{"formula": "Bi3Se4", "sg": "R-3m", "xc": "LDA", "density of states within about 0.4 eV of the Fermi energy [states/eV per atom]": 0.365}